Computed values

InGaZnO4 (amorphous, quench rate = 270 K/ps), In atom (bonded to 5 O; to 6 O without the defect; 2.59 Å from the defect) at an O vacancy holding two H (charge +2; as one H on metal and a hydroxyl; the missing O was bonded to 2 In and 2 Ga; nearest metals Ga at 1.8 Å, In at 2.0 Å, Ga at 2.4 Å, In at 2.6 Å and In at 3.7 Å) by r2SCAN (remark: not checked against measurements; a learned potential made the glass; without the cell's charged background, about 0.2 eV higher per unit of positive charge; with the core hole its sign may differ) => In 1s binding energy shift in the initial-state approximation, relative to the In mean in the pristine film 0.64 eV, initial-state ΔBE(In 1s) vs. the same atom without the defect 0.31 eV